First-principles data

When MgCdSeTe (space group #160) is calculated with HSE06, the theoretical band gap is 1.81 eV.